{"compound": "cubic P₆Sr", "space_group": "Pm3̄m", "method": "MS2", "theoretical band-gap energy [eV]": 0.0}
{"compound": "monoclinic Ba₂BiCu₂OP", "space_group": "Cm", "method": "GGA-PBEsol", "mean density of states in a window of roughly ±0.2 eV centred on E_F [states/eV per atom]": 0.548}
{"compound": "monoclinic Mn₆S₄SeTe", "space_group": "Cm", "method": "PET-OMat-S (machine-learned potential)", "remark": "not the ground state; without LO-TO splitting", "maximum zone-center phonon frequency (no LO-TO splitting) [1/cm]": 289}
{"compound": "monoclinic Al₄Co₃Cu", "space_group": "P2/m", "system": "+1.2% [001] uniaxial strain", "method": "PBEsol+DMFT", "maximum dynamically screened moment of a d shell in the paramagnetic state [Bohr magnetons]": 0.212, "largest instantaneous d-shell moment m_inst [Bohr magnetons]": 1.356, "effective mass enhancement": 1.391}
{"compound": "trigonal CeCu₂LaSi₂", "space_group": "P3̄m1", "method": "HSE", "theoretical band-gap energy [eV]": 0.0}
{"compound": "orthorhombic GaInN₄Sc₂", "space_group": "Ima2", "method": "DFT-LDA", "theoretical direct band gap [eV]": 2.125}
{"compound": "rhombohedral SSe₉Ta₄W", "space_group": "R3m", "method": "r²SCAN+rVV10", "mean density of states in a window of roughly ±0.4 eV centred on E_F [states/eV per atom]": 0.512}
{"compound": "TaMoPt8", "space_group": "Cmmm", "method": "SCAN", "remark": "doubtful: it includes the strain energy of another functional's geometry", "ΔH_f [eV atom⁻¹]": -0.4}